First-principles data

NaK (Pm-3m, #221) by DFT-PBEsol (remark: doubtful) → ΔE_mix vs. Im-3m K and Im-3m Na 15.56 meV per atom